DFT results

gaseous Sb(NMe2)3, name: tris(dimethylamido)antimony; binary-encounter-Bethe (BEB) theory on Hartree-Fock orbitals with an ωB97M-V threshold (remark: not checked against measurements); electron-impact ionization rate coefficient (Maxwellian electrons, kT = 2 eV) 1.1e-15 m³/s; electron-impact ionization rate coefficient (Maxwellian electrons, kT = 3 eV) 6.8e-15 m³/s; electron-impact ionization rate coefficient (Maxwellian electrons, kT = 5 eV) 3.9e-14 m³/s; electron-impact ionization rate coefficient (Maxwellian electrons, kT = 10 eV) 1.9e-13 m³/s
gaseous InCl2(NiPr2), name: dichloro(diisopropylamido)indium; binary-encounter-Bethe (BEB) theory on Hartree-Fock orbitals with an ωB97M-V threshold (remark: not checked against measurements); electron-impact ionization rate coefficient (Maxwellian electrons, kT = 2 eV) 5.6e-16 m³/s; electron-impact ionization rate coefficient (Maxwellian electrons, kT = 3 eV) 4.6e-15 m³/s; electron-impact ionization rate coefficient (Maxwellian electrons, kT = 5 eV) 3.1e-14 m³/s; electron-impact ionization rate coefficient (Maxwellian electrons, kT = 10 eV) 1.7e-13 m³/s